## SrNi₃Ge₂ in P6₃/mmc, (11-20) top surface, current in that plane and perpendicular to [1-100], single crystal with fully diffuse surfaces
r2SCAN + a Boltzmann size-effect model results
remark: not checked against measurements; its bulk resistivity comes from a calculation that missed its lab check
film resistivity ρ at t = 5 nm, T = 295 K: 384 μΩ-cm
film resistivity ρ at t = 10 nm, T = 295 K: 291 μΩ-cm
film resistivity ρ at t = 20 nm, T = 295 K: 240 μΩ-cm

## gamma-TiAl in P4/mmm, (101) top surface, current along [010], single crystal with fully diffuse surfaces
r2SCAN + a Boltzmann size-effect model results
remark: not checked against measurements; its bulk resistivity comes from a calculation that missed its lab check
film resistivity ρ at t = 5 nm, T = 295 K: 21.4 μΩ-cm
film resistivity ρ at t = 10 nm, T = 295 K: 17.8 μΩ-cm
film resistivity ρ at t = 20 nm, T = 295 K: 15.9 μΩ-cm

## LaPt in Cmcm, (001) top surface, current along [100], single crystal with fully diffuse surfaces
r2SCAN + a Boltzmann size-effect model results
remark: not checked against measurements; its bulk resistivity comes from a calculation that missed its lab check
film resistivity ρ at t = 5 nm, T = 295 K: 29.9 μΩ-cm
film resistivity ρ at t = 10 nm, T = 295 K: 24.4 μΩ-cm
film resistivity ρ at t = 20 nm, T = 295 K: 21.7 μΩ-cm

## LiRhIn₂ in Fm3̄m, averaged over orientations, single crystal with fully diffuse surfaces
PBEsol + a Boltzmann size-effect model results
remark: not checked against measurements; its bulk resistivity comes from a calculation that missed its lab check
film resistivity ρ at t = 5 nm, T = 295 K: 17.0 μΩ-cm
film resistivity ρ at t = 10 nm, T = 295 K: 12.7 μΩ-cm
film resistivity ρ at t = 20 nm, T = 295 K: 10.4 μΩ-cm
film resistivity ρ at t = 50 nm, T = 295 K: 9.07 μΩ-cm

## CrB-type NiB, (010) top surface, current along [100], single crystal with fully diffuse surfaces
r2SCAN + a Boltzmann size-effect model results
remark: not checked against measurements; its bulk resistivity comes from a calculation that missed its lab check
film resistivity ρ at t = 5 nm, T = 295 K: 21.9 μΩ-cm
film resistivity ρ at t = 10 nm, T = 295 K: 17.3 μΩ-cm
film resistivity ρ at t = 20 nm, T = 295 K: 14.5 μΩ-cm

## Pd2B in Pnnm, (100) top surface, current in that plane and perpendicular to [001], single crystal with fully diffuse surfaces
r2SCAN + a Boltzmann size-effect model results
remark: not checked against measurements; its bulk resistivity comes from a calculation that missed its lab check
film resistivity ρ at t = 5 nm, T = 295 K: 16.5 μΩ-cm
film resistivity ρ at t = 10 nm, T = 295 K: 12.6 μΩ-cm
film resistivity ρ at t = 20 nm, T = 295 K: 10.3 μΩ-cm

## ScGe₂ in Cmcm, (010) top surface, current in that plane and perpendicular to [001], single crystal with fully diffuse surfaces
r2SCAN + a Boltzmann size-effect model results
remark: not checked against measurements; its bulk resistivity comes from a calculation that missed its lab check
film resistivity ρ at t = 5 nm, T = 295 K: 27.3 μΩ-cm
film resistivity ρ at t = 10 nm, T = 295 K: 23.3 μΩ-cm
film resistivity ρ at t = 20 nm, T = 295 K: 21.2 μΩ-cm

## Ru₂Si in Pnma, averaged over orientations, single crystal with fully diffuse surfaces
PBEsol + a Boltzmann size-effect model results
remark: not checked against measurements; its bulk resistivity comes from a calculation that missed its lab check
film resistivity ρ at t = 5 nm, T = 295 K: 52.0 μΩ-cm
film resistivity ρ at t = 10 nm, T = 295 K: 45.0 μΩ-cm
film resistivity ρ at t = 20 nm, T = 295 K: 41.5 μΩ-cm
film resistivity ρ at t = 50 nm, T = 295 K: 39.6 μΩ-cm

## MgNiGe in Pnma, (010) top surface, current along [100], single crystal with fully diffuse surfaces
r2SCAN + a Boltzmann size-effect model results
remark: not checked against measurements; its bulk resistivity comes from a calculation that missed its lab check
film resistivity ρ at t = 5 nm, T = 295 K: 57.6 μΩ-cm
film resistivity ρ at t = 10 nm, T = 295 K: 44.9 μΩ-cm
film resistivity ρ at t = 20 nm, T = 295 K: 37.7 μΩ-cm

## δ-Ni₂Al₃, (0001) top surface, current along [11-20], single crystal with fully diffuse surfaces
r2SCAN + a Boltzmann size-effect model results
remark: not checked against measurements; its bulk resistivity comes from a calculation that missed its lab check
film resistivity ρ at t = 5 nm, T = 295 K: 13.4 μΩ-cm
film resistivity ρ at t = 10 nm, T = 295 K: 9.17 μΩ-cm
film resistivity ρ at t = 20 nm, T = 295 K: 6.80 μΩ-cm

## FeB-type TiSi in Pnma, (100) top surface, current along [010], single crystal with fully diffuse surfaces
r2SCAN + a Boltzmann size-effect model results
remark: not checked against measurements; its bulk resistivity comes from a calculation that missed its lab check
film resistivity ρ at t = 5 nm, T = 295 K: 47.2 μΩ-cm
film resistivity ρ at t = 10 nm, T = 295 K: 34.7 μΩ-cm
film resistivity ρ at t = 20 nm, T = 295 K: 27.5 μΩ-cm

## V₂B₃ in Cmcm, averaged over orientations, single crystal with fully diffuse surfaces
RPBE + a Boltzmann size-effect model results
remark: not checked against measurements; its bulk resistivity comes from a calculation that missed its lab check
film resistivity ρ at t = 5 nm, T = 295 K: 24.4 μΩ-cm
film resistivity ρ at t = 10 nm, T = 295 K: 19.1 μΩ-cm
film resistivity ρ at t = 20 nm, T = 295 K: 16.3 μΩ-cm
film resistivity ρ at t = 50 nm, T = 295 K: 14.7 μΩ-cm

## Ta₃B₂ in P4/mbm, (110) top surface, current in that plane and perpendicular to [001], single crystal with fully diffuse surfaces
r2SCAN + a Boltzmann size-effect model results
remark: not checked against measurements; its bulk resistivity comes from a calculation that missed its lab check
film resistivity ρ at t = 5 nm, T = 295 K: 22.8 μΩ-cm
film resistivity ρ at t = 10 nm, T = 295 K: 17.2 μΩ-cm
film resistivity ρ at t = 20 nm, T = 295 K: 14.1 μΩ-cm

## cubic Laves phase Al₂La in Fd3̄m, averaged over orientations, single crystal with fully diffuse surfaces
r2SCAN + a Boltzmann size-effect model results
remark: not checked against measurements; its bulk resistivity comes from a calculation that missed its lab check
film resistivity ρ at t = 5 nm, T = 295 K: 68.3 μΩ-cm
film resistivity ρ at t = 10 nm, T = 295 K: 59.6 μΩ-cm
film resistivity ρ at t = 20 nm, T = 295 K: 55.3 μΩ-cm
film resistivity ρ at t = 50 nm, T = 295 K: 52.9 μΩ-cm

## AuCu3-type YSn₃ in Pm3̄m, averaged over orientations, single crystal with fully diffuse surfaces
PBEsol + a Boltzmann size-effect model results
remark: not checked against measurements; its bulk resistivity comes from a calculation that missed its lab check; the phonons aren't converged
film resistivity ρ at t = 5 nm, T = 295 K: 30.2 μΩ-cm
film resistivity ρ at t = 10 nm, T = 295 K: 25.6 μΩ-cm
film resistivity ρ at t = 20 nm, T = 295 K: 23.3 μΩ-cm
film resistivity ρ at t = 50 nm, T = 295 K: 22.1 μΩ-cm

## SrAg₂Ge₂ in I4/mmm, (111) top surface, current along [1-10], single crystal with fully diffuse surfaces
r2SCAN + a Boltzmann size-effect model results
remark: not checked against measurements; its bulk resistivity comes from a calculation that missed its lab check
film resistivity ρ at t = 5 nm, T = 295 K: 33.0 μΩ-cm
film resistivity ρ at t = 10 nm, T = 295 K: 24.3 μΩ-cm
film resistivity ρ at t = 20 nm, T = 295 K: 19.7 μΩ-cm